When rhodium [Fm-3m, no. 225] (+2% strain along the [110] axis, no transverse cell relaxation) is calculated with hybrid DFT (HSE06), the density of states within about 0.2 eV of the Fermi energy is 0.917 states/eV per atom and the average band velocity magnitude at EF is 7.734 10⁵ m/s.